Computed values

According to transition-state theory with Eckart tunneling on PW6B95-D3(BJ)//ωB97X-D3(BJ) (ωB97X-V for some structures), the gas-phase ligand exchange MoF5 + SiH2Cl2 → MoHF4 + SiHCl2F (remark: not checked against measurements) has a log₁₀[k_∞(100 °C)/(cm³ molec⁻¹ s⁻¹)] of -20.1, a log₁₀[k_∞(200 °C)/(cm³ molec⁻¹ s⁻¹)] of -19.1, a log₁₀[k_∞(300 °C)/(cm³ molec⁻¹ s⁻¹)] of -18.4 and a log₁₀[k_∞(400 °C)/(cm³ molec⁻¹ s⁻¹)] of -17.9. According to transition-state theory with Eckart tunneling on ωB97M-V//ωB97X-D3(BJ), the gas-phase conversion of RuF5 to Ru(HCOO)F4 via protonolysis by HCOOH with release of HF (remark: this method missed its lab check on rates; overstated, as the saddle lies below the reactants) has a log₁₀[k_∞(100 °C)/(cm³ molec⁻¹ s⁻¹)] of -9.4, a log₁₀[k_∞(200 °C)/(cm³ molec⁻¹ s⁻¹)] of -9.5, a log₁₀[k_∞(300 °C)/(cm³ molec⁻¹ s⁻¹)] of -10.0 and a log₁₀[k_∞(400 °C)/(cm³ molec⁻¹ s⁻¹)] of -10.5. According to transition-state theory with Eckart tunneling on PBE0-D3(BJ)//ωB97X-D3(BJ), the gas-phase protolysis Cu(dmap)2 + (CH3)2NNH2 → Cu(CH3N(CH3)NH)(dmap) + Hdmap (Hdmap: 1-dimethylamino-2-propanol, dmap: 1-dimethylamino-2-propoxide) (remark: the same calculation in ωB97M-V missed its lab check on rates) has a log₁₀[k_∞(100 °C)/(cm³ molec⁻¹ s⁻¹)] of -19.1, a log₁₀[k_∞(200 °C)/(cm³ molec⁻¹ s⁻¹)] of -18.1, a log₁₀[k_∞(300 °C)/(cm³ molec⁻¹ s⁻¹)] of -17.7 and a log₁₀[k_∞(400 °C)/(cm³ molec⁻¹ s⁻¹)] of -17.5. At the transition-state theory with Eckart tunneling on PBE0-D3(BJ)//ωB97X-D3(BJ) level, the abstraction Ru(CH2CHCHCH2)(PhEt)(g) + NH2(g) → Ru(cyclo[C(CHCH3)CHCHCHCHCH])(CH2CHCHCH2)(g) + NH3(g) (PhEt: ethylbenzene) (remark: not checked against measurements) shows a log₁₀[k_∞(100 °C)/(cm³ molec⁻¹ s⁻¹)] of -14.2, a log₁₀[k_∞(200 °C)/(cm³ molec⁻¹ s⁻¹)] of -14.0, a log₁₀[k_∞(300 °C)/(cm³ molec⁻¹ s⁻¹)] of -13.9 and a log₁₀[k_∞(400 °C)/(cm³ molec⁻¹ s⁻¹)] of -13.8. According to transition-state theory with Eckart tunneling on CCSD(T)//ωB97X-D3(BJ), the homogeneous gas reaction TiBr4 + GeH2 → Ti(GeH2Br)Br3 (bond insertion) (remark: the same calculation in ωB97M-V missed its lab check on rates; overstated, as the saddle lies below the reactants; may be far slower at low pressure; its basis overbinds saddles with such heavy atoms, so the barrier is probably too low) has a log₁₀[k_∞(100 °C)/(cm³ molec⁻¹ s⁻¹)] of -10.0, a log₁₀[k_∞(200 °C)/(cm³ molec⁻¹ s⁻¹)] of -10.6, a log₁₀[k_∞(300 °C)/(cm³ molec⁻¹ s⁻¹)] of -11.0 and a log₁₀[k_∞(400 °C)/(cm³ molec⁻¹ s⁻¹)] of -11.3. According to transition-state theory with Eckart tunneling on ωB97M-V//ωB97X-D3(BJ), TiI4 + GeH4 → TiHI3 + GeH3I (gas-phase ligand exchange) (remark: not checked against measurements) has a log₁₀[k_∞(100 °C)/(cm³ molec⁻¹ s⁻¹)] of -30.5, a log₁₀[k_∞(200 °C)/(cm³ molec⁻¹ s⁻¹)] of -26.7, a log₁₀[k_∞(300 °C)/(cm³ molec⁻¹ s⁻¹)] of -24.2 and a log₁₀[k_∞(400 °C)/(cm³ molec⁻¹ s⁻¹)] of -22.4. According to transition-state theory with Eckart tunneling on r²SCAN-D4//ωB97X-D3(BJ), the gas-phase protolysis SiH2I2 + HN(CH3)2 → SiHI2N(CH3)2 + H2 (remark: the same calculation in ωB97M-V missed its lab check on rates) has a log₁₀[k_∞(100 °C)/(cm³ molec⁻¹ s⁻¹)] of -28.3, a log₁₀[k_∞(200 °C)/(cm³ molec⁻¹ s⁻¹)] of -25.6, a log₁₀[k_∞(300 °C)/(cm³ molec⁻¹ s⁻¹)] of -23.8 and a log₁₀[k_∞(400 °C)/(cm³ molec⁻¹ s⁻¹)] of -22.4. According to transition-state theory with Eckart tunneling on PW6B95-D3(BJ)//ωB97X-D3(BJ), the oxidative addition reaction RhH(PF3)3 + Si2H6 → RhH(SiH3)2(PF3)3 in the gas phase (remark: the same calculation in ωB97M-V missed its lab check on rates; overstated, as the saddle lies below the reactants; may be far slower at low pressure) has a log₁₀[k_∞(100 °C)/(cm³ molec⁻¹ s⁻¹)] of -14.6, a log₁₀[k_∞(200 °C)/(cm³ molec⁻¹ s⁻¹)] of -14.7, a log₁₀[k_∞(300 °C)/(cm³ molec⁻¹ s⁻¹)] of -14.8 and a log₁₀[k_∞(400 °C)/(cm³ molec⁻¹ s⁻¹)] of -14.8. According to transition-state theory with Eckart tunneling on PBE0-D3(BJ)//ωB97X-D3(BJ), the gas-phase silylation Ni(Me-amd)2 + Si2H6 → Ni(Me-amd)(SiH3) + SiH3N(C(CH3)(NCH3))(CH3) (Me-amd: N,N'-dimethylacetamidinate) (remark: not checked against measurements; needs a change of spin, so may be far slower; another path, which needs no crossing of spins, may set the rate; a far lower saddle may exist; another path may be far faster) has a log₁₀ k_∞ at 100 °C (triplet PES, k_∞ in cm³ molec⁻¹ s⁻¹) of -20.5, a log₁₀ k_∞ at 200 °C (triplet PES, k_∞ in cm³ molec⁻¹ s⁻¹) of -19.3, a log₁₀ k_∞ at 300 °C (triplet PES, k_∞ in cm³ molec⁻¹ s⁻¹) of -18.4 and a log₁₀ k_∞ at 400 °C (triplet PES, k_∞ in cm³ molec⁻¹ s⁻¹) of -17.7. According to transition-state theory with Eckart tunneling on ωB97M-V//ωB97X-D3(BJ), the gas-phase protolysis GaH(C2H5)2 + H2 → GaH2(C2H5) + C2H6 (remark: this method missed its lab check on rates) has a log₁₀[k_∞(100 °C)/(cm³ molec⁻¹ s⁻¹)] of -29.8, a log₁₀[k_∞(200 °C)/(cm³ molec⁻¹ s⁻¹)] of -26.2, a log₁₀[k_∞(300 °C)/(cm³ molec⁻¹ s⁻¹)] of -23.9 and a log₁₀[k_∞(400 °C)/(cm³ molec⁻¹ s⁻¹)] of -22.1. According to transition-state theory with Eckart tunneling on ωB97M-V//ωB97X-D3(BJ), the gas-phase ligand exchange InF3 + SiCl(CH3)3 → InClF2 + SiF(CH3)3 (remark: not checked against measurements; overstated, as the saddle lies below the reactants) has a log₁₀[k_∞(100 °C)/(cm³ molec⁻¹ s⁻¹)] of -9.6, a log₁₀[k_∞(200 °C)/(cm³ molec⁻¹ s⁻¹)] of -10.1, a log₁₀[k_∞(300 °C)/(cm³ molec⁻¹ s⁻¹)] of -10.8 and a log₁₀[k_∞(400 °C)/(cm³ molec⁻¹ s⁻¹)] of -11.3. According to transition-state theory with Eckart tunneling on PW6B95-D3(BJ)//ωB97X-D3(BJ), the oxidative addition reaction Ru(CH2CHCHCH2)(CO)2 + CH3OH → RuH(CH2CHCHCH2)(CH3O)(CO)2 in the gas phase (remark: the same calculation in ωB97M-V missed its lab check on rates; part of the path wasn't followed, so the barrier may be higher; may be far slower at low pressure) has a log₁₀[k_∞(100 °C)/(cm³ molec⁻¹ s⁻¹)] of -28.4, a log₁₀[k_∞(200 °C)/(cm³ molec⁻¹ s⁻¹)] of -25.6, a log₁₀[k_∞(300 °C)/(cm³ molec⁻¹ s⁻¹)] of -23.7 and a log₁₀[k_∞(400 °C)/(cm³ molec⁻¹ s⁻¹)] of -22.4. According to transition-state theory with Eckart tunneling on PBE0-D3(BJ)//ωB97X-D3(BJ), the gas-phase conversion of Sn(CH3)4 to Sn(CH3)3I via protonolysis by HI with release of CH4 (remark: the same calculation in ωB97M-V missed its lab check on rates) has a log₁₀[k_∞(100 °C)/(cm³ molec⁻¹ s⁻¹)] of -21.5, a log₁₀[k_∞(200 °C)/(cm³ molec⁻¹ s⁻¹)] of -19.7, a log₁₀[k_∞(300 °C)/(cm³ molec⁻¹ s⁻¹)] of -18.5 and a log₁₀[k_∞(400 °C)/(cm³ molec⁻¹ s⁻¹)] of -17.6. According to transition-state theory with Eckart tunneling on PW6B95-D3(BJ)//ωB97X-D3(BJ), Sn(CH3)4 + AlCl3 → Sn(CH3)3Cl + Al(CH3)Cl2 (gas-phase ligand exchange) (remark: not checked against measurements; overstated, as the saddle lies below the reactants) has a log₁₀[k_∞(100 °C)/(cm³ molec⁻¹ s⁻¹)] of -14.0, a log₁₀[k_∞(200 °C)/(cm³ molec⁻¹ s⁻¹)] of -14.2, a log₁₀[k_∞(300 °C)/(cm³ molec⁻¹ s⁻¹)] of -14.2 and a log₁₀[k_∞(400 °C)/(cm³ molec⁻¹ s⁻¹)] of -14.2. According to transition-state theory with Eckart tunneling on ωB97M-V//ωB97X-D3(BJ), the gas-phase protolysis RhCp(CO)2 + HBr → RhBr(CO)2 + CpH (remark: this method missed its lab check on rates; a lower saddle may exist) has a log₁₀[k_∞(100 °C)/(cm³ molec⁻¹ s⁻¹)] of -27.5, a log₁₀[k_∞(200 °C)/(cm³ molec⁻¹ s⁻¹)] of -24.7, a log₁₀[k_∞(300 °C)/(cm³ molec⁻¹ s⁻¹)] of -22.8 and a log₁₀[k_∞(400 °C)/(cm³ molec⁻¹ s⁻¹)] of -21.4. According to transition-state theory with Eckart tunneling on PBE0-D3(BJ)//ωB97X-D3(BJ), the gas-phase abstraction Mo((CH3)3CN)2Cl2 + CH3 → Mo(CH3C(CH2)(CH3)N)((CH3)3CN)Cl2 + CH4 (remark: not checked against measurements) has a log₁₀[k_∞(100 °C)/(cm³ molec⁻¹ s⁻¹)] of -17.5, a log₁₀[k_∞(200 °C)/(cm³ molec⁻¹ s⁻¹)] of -16.7, a log₁₀[k_∞(300 °C)/(cm³ molec⁻¹ s⁻¹)] of -16.1 and a log₁₀[k_∞(400 °C)/(cm³ molec⁻¹ s⁻¹)] of -15.7. According to transition-state theory with Eckart tunneling on PBE0-D3(BJ)//ωB97X-D3(BJ), the gas-phase ligand exchange Ni(CH2CHCH2)Cp + SiF4 → NiCpF + SiF3CH2CHCH2 (remark: not checked against measurements; needs a change of spin, so may be far slower; another path, which needs no crossing of spins, may set the rate) has a log₁₀ k_∞ at 100 °C (triplet PES, k_∞ in cm³ molec⁻¹ s⁻¹) of -26.8, a log₁₀ k_∞ at 200 °C (triplet PES, k_∞ in cm³ molec⁻¹ s⁻¹) of -24.0, a log₁₀ k_∞ at 300 °C (triplet PES, k_∞ in cm³ molec⁻¹ s⁻¹) of -22.2 and a log₁₀ k_∞ at 400 °C (triplet PES, k_∞ in cm³ molec⁻¹ s⁻¹) of -20.9. At the transition-state theory with Eckart tunneling on PBE0-D3(BJ)//ωB97X-D3(BJ) level, the gas-phase ligand exchange BCl3 + Si(CH3)3(N(CH3)2) → BCl2N(CH3)2 + SiCl(CH3)3 (remark: not checked against measurements; overstated, as the saddle lies below the reactants) shows a log₁₀[k_∞(100 °C)/(cm³ molec⁻¹ s⁻¹)] of -17.1, a log₁₀[k_∞(200 °C)/(cm³ molec⁻¹ s⁻¹)] of -17.0, a log₁₀[k_∞(300 °C)/(cm³ molec⁻¹ s⁻¹)] of -16.9 and a log₁₀[k_∞(400 °C)/(cm³ molec⁻¹ s⁻¹)] of -16.8. According to transition-state theory with Eckart tunneling on PBE0-D3(BJ)//ωB97X-D3(BJ), the gas-phase ligand exchange Ti(CH3)Cl3 + Al(C2H5)3 → Ti(C2H5)Cl3 + Al(C2H5)2(CH3) (remark: not checked against measurements) has a log₁₀[k_∞(100 °C)/(cm³ molec⁻¹ s⁻¹)] of -17.9, a log₁₀[k_∞(200 °C)/(cm³ molec⁻¹ s⁻¹)] of -17.6, a log₁₀[k_∞(300 °C)/(cm³ molec⁻¹ s⁻¹)] of -17.3 and a log₁₀[k_∞(400 °C)/(cm³ molec⁻¹ s⁻¹)] of -17.1. At the transition-state theory with Eckart tunneling on ωB97M-V//ωB97X-D3(BJ) level, the oxidative addition reaction W(CO)5 + H2S → WH(SH)(CO)5 in the gas phase (remark: this method missed its lab check on rates; overstated, as the saddle lies below the reactants; may be far slower at low pressure) shows a log₁₀[k_∞(100 °C)/(cm³ molec⁻¹ s⁻¹)] of -9.8, a log₁₀[k_∞(200 °C)/(cm³ molec⁻¹ s⁻¹)] of -10.3, a log₁₀[k_∞(300 °C)/(cm³ molec⁻¹ s⁻¹)] of -10.7 and a log₁₀[k_∞(400 °C)/(cm³ molec⁻¹ s⁻¹)] of -10.9. At the transition-state theory with Eckart tunneling on PW6B95-D3(BJ)//ωB97X-D3(BJ) level, the gas-phase oxidative addition IrCl(CO)3 + CH3CH2I → Ir(C2H5)ClI(CO)3 (remark: the same calculation in ωB97M-V missed its lab check on rates; may be far slower at low pressure; backside and radical paths weren't searched) shows a log₁₀[k_∞(100 °C)/(cm³ molec⁻¹ s⁻¹)] of -34.6, a log₁₀[k_∞(200 °C)/(cm³ molec⁻¹ s⁻¹)] of -30.5, a log₁₀[k_∞(300 °C)/(cm³ molec⁻¹ s⁻¹)] of -27.8 and a log₁₀[k_∞(400 °C)/(cm³ molec⁻¹ s⁻¹)] of -25.9. At the transition-state theory with Eckart tunneling on PW6B95-D3(BJ)//ωB97X-D3(BJ) level, B(CH2CH3)(CH3)2 + Zn(C2H5)2 → B(CH2CH3)2(CH3) + Zn(C2H5)(CH3) (gas-phase ligand exchange) (remark: not checked against measurements) shows a log₁₀[k_∞(100 °C)/(cm³ molec⁻¹ s⁻¹)] of -19.0, a log₁₀[k_∞(200 °C)/(cm³ molec⁻¹ s⁻¹)] of -18.5, a log₁₀[k_∞(300 °C)/(cm³ molec⁻¹ s⁻¹)] of -18.1 and a log₁₀[k_∞(400 °C)/(cm³ molec⁻¹ s⁻¹)] of -17.8. According to transition-state theory with Eckart tunneling on PW6B95-D3(BJ)//ωB97X-D3(BJ), the gas-phase reaction MoCp2 + cyclo[NHSiH2NHSiH2] → MoH(cyclo[NSiH2NHSiH2])Cp2 (second reactant: a molecular model of a silazane ring of two Si; surface modeled: silicon nitride) (remark: not checked against measurements; a structure keeps a stray imaginary mode; needs a change of spin, so may be far slower; another path, which needs no crossing of spins, may set the rate) has a log10 k_HPL (singlet pathway, T = 100 °C, k in cm³/molecule/s) of -19.1, a log10 k_HPL (singlet pathway, T = 200 °C, k in cm³/molecule/s) of -18.4, a log10 k_HPL (singlet pathway, T = 300 °C, k in cm³/molecule/s) of -17.9 and a log10 k_HPL (singlet pathway, T = 400 °C, k in cm³/molecule/s) of -17.5. According to transition-state theory with Eckart tunneling on CCSD(T)//ωB97X-D3(BJ) (ωB97X-V for some structures), WH(O)F3 + SiH4 → WH2(O)F2 + SiH3F (gas-phase ligand exchange) (remark: not checked against measurements; part of the path wasn't followed, so the barrier may be higher; its basis overbinds saddles with such heavy atoms, so the barrier is probably too low) has a log₁₀[k_∞(100 °C)/(cm³ molec⁻¹ s⁻¹)] of -23.3, a log₁₀[k_∞(200 °C)/(cm³ molec⁻¹ s⁻¹)] of -21.2, a log₁₀[k_∞(300 °C)/(cm³ molec⁻¹ s⁻¹)] of -19.8 and a log₁₀[k_∞(400 °C)/(cm³ molec⁻¹ s⁻¹)] of -18.8. According to transition-state theory with Eckart tunneling on PW6B95-D3(BJ)//ωB97X-D3(BJ), the gas-phase ligand exchange Si(CH3)3(N(CH3)2) + GeH4 → SiH(CH3)3 + GeH3N(CH3)2 (remark: not checked against measurements) has a log₁₀[k_∞(100 °C)/(cm³ molec⁻¹ s⁻¹)] of -38.1, a log₁₀[k_∞(200 °C)/(cm³ molec⁻¹ s⁻¹)] of -33.2, a log₁₀[k_∞(300 °C)/(cm³ molec⁻¹ s⁻¹)] of -29.9 and a log₁₀[k_∞(400 °C)/(cm³ molec⁻¹ s⁻¹)] of -27.6. At the transition-state theory with Eckart tunneling on r²SCAN-D4//ωB97X-D3(BJ) level, the gas-phase conversion of In(CH3)(NH2)2 to In(NH2)3 via protonolysis by NH3 with release of CH4 (remark: the same calculation in ωB97M-V missed its lab check on rates) shows a log₁₀[k_∞(100 °C)/(cm³ molec⁻¹ s⁻¹)] of -25.0, a log₁₀[k_∞(200 °C)/(cm³ molec⁻¹ s⁻¹)] of -22.8, a log₁₀[k_∞(300 °C)/(cm³ molec⁻¹ s⁻¹)] of -21.2 and a log₁₀[k_∞(400 °C)/(cm³ molec⁻¹ s⁻¹)] of -20.0. According to transition-state theory with Eckart tunneling on PBE0-D3(BJ)//ωB97X-D3(BJ), the gas-phase conversion of HfCl4 to HfBrCl3 via protonolysis by HBr with release of HCl (remark: the same calculation in ωB97M-V missed its lab check on rates) has a log₁₀[k_∞(100 °C)/(cm³ molec⁻¹ s⁻¹)] of -14.9, a log₁₀[k_∞(200 °C)/(cm³ molec⁻¹ s⁻¹)] of -14.4, a log₁₀[k_∞(300 °C)/(cm³ molec⁻¹ s⁻¹)] of -14.0 and a log₁₀[k_∞(400 °C)/(cm³ molec⁻¹ s⁻¹)] of -13.8. According to transition-state theory with Eckart tunneling on PW6B95-D3(BJ)//ωB97X-D3(BJ), the gas-phase abstraction by O from Ir(N,N'-dimethylacetamidinate)(CO)2, giving Ir(CH3NC(CH2)NCH3)(CO)2 + OH (Me-amd: N,N'-dimethylacetamidinate) (remark: not checked against measurements; overstated, as the saddle lies below the reactants) has a log₁₀[k_∞(100 °C)/(cm³ molec⁻¹ s⁻¹)] of -11.4, a log₁₀[k_∞(200 °C)/(cm³ molec⁻¹ s⁻¹)] of -11.8, a log₁₀[k_∞(300 °C)/(cm³ molec⁻¹ s⁻¹)] of -12.1 and a log₁₀[k_∞(400 °C)/(cm³ molec⁻¹ s⁻¹)] of -12.2. According to transition-state theory with Eckart tunneling on ωB97M-V//ωB97X-D3(BJ), the gas-phase reaction Ru(C2H5)Cp(CO)2 + cyclo[OSiH2OSiH2OSiH2OSiH2] → Ru(OSiH2OSiH2OSiH2OSiH2CH2CH3)Cp(CO)2 (second reactant: a molecular model of a siloxane ring of four Si; surface modeled: silica) (remark: not checked against measurements) has a log₁₀[k_∞(100 °C)/(cm³ molec⁻¹ s⁻¹)] of -48.2, a log₁₀[k_∞(200 °C)/(cm³ molec⁻¹ s⁻¹)] of -41.6 and a log₁₀[k_∞(300 °C)/(cm³ molec⁻¹ s⁻¹)] of -37.3. At the transition-state theory with Eckart tunneling on PW6B95-D3(BJ)//ωB97X-D3(BJ) level, the homogeneous gas reaction CoH(PF3)4 + H → Co(PF3)4 + H2 (abstraction by H) (remark: not checked against measurements; in ωB97M-V at 300 °C it's limited by collisions, so only an upper bound; part of the path wasn't followed, so the barrier may be higher; overstated, as the saddle lies below the reactants) shows a log₁₀[k_∞(100 °C)/(cm³ molec⁻¹ s⁻¹)] of -8.7, a log₁₀[k_∞(200 °C)/(cm³ molec⁻¹ s⁻¹)] of -8.6, a log₁₀[k_∞(300 °C)/(cm³ molec⁻¹ s⁻¹)] of -8.6 and a log₁₀[k_∞(400 °C)/(cm³ molec⁻¹ s⁻¹)] of -8.5. At the transition-state theory with Eckart tunneling on CCSD(T)//ωB97X-D3(BJ) level, the protolysis reaction HfF4(g) + CH3CH(CH3)OH(g) → Hf(CH3CH(CH3)O)F3(g) + HF(g) (remark: the same calculation in ωB97M-V missed its lab check on rates; overstated, as the saddle lies below the reactants; its basis overbinds saddles with such heavy atoms, so the barrier is probably too low) shows a log₁₀[k_∞(100 °C)/(cm³ molec⁻¹ s⁻¹)] of -12.9, a log₁₀[k_∞(200 °C)/(cm³ molec⁻¹ s⁻¹)] of -13.2, a log₁₀[k_∞(300 °C)/(cm³ molec⁻¹ s⁻¹)] of -13.5 and a log₁₀[k_∞(400 °C)/(cm³ molec⁻¹ s⁻¹)] of -13.7. According to transition-state theory with Eckart tunneling on PW6B95-D3(BJ)//ωB97X-D3(BJ), the gas-phase ligand exchange BBr3 + SiH2Cl2 → BHBr2 + SiHBrCl2 (remark: not checked against measurements) has a log₁₀[k_∞(100 °C)/(cm³ molec⁻¹ s⁻¹)] of -25.5, a log₁₀[k_∞(200 °C)/(cm³ molec⁻¹ s⁻¹)] of -23.3, a log₁₀[k_∞(300 °C)/(cm³ molec⁻¹ s⁻¹)] of -21.8 and a log₁₀[k_∞(400 °C)/(cm³ molec⁻¹ s⁻¹)] of -20.8.